Pr3InO (Pm-3m), (100) surface by r2SCAN → adsorption energy of whole N2 in r2SCAN -2.20 eV
monoclinic TcHg$_4$Cu$_8$Si$_3$Te$_8$Se$_8$ (C2) by r²SCAN+rVV10 → volume 24.9 Å³ per atom
Ca12Al14O33 (I-4) by r2SCAN → formation energy -3.30 eV per atom; vs lab value: Ca12Al14O33 (I-43d): formation enthalpy -19374 kJ/mol (298 K)
tetragonal WSrO$_4$ (001) surface by r²SCAN+rVV10 → semilocal electron affinity 2.51 eV, semilocal ionisation energy 7.56 eV
orthorhombic CaB$_2$C$_6$ (Fmm2) by r2SCAN → volume 11.4 Å³ per atom
rhombohedral Zn$_4$CdS$_5$ (R3m) by r2SCAN → electronic permittivity by r2SCAN 5.48; vs lab value: Cd0.2Zn0.8S (alloy): electronic permittivity 5.1 (infrared reflection)
rhombohedral UCuF$_6$ (R$\bar{3}$) by r²SCAN+rVV10 → bulk modulus 24 GPa
monoclinic ZnRbPO$_4$ (P2$_1$) by HSE06 → calculated band gap 5.69 eV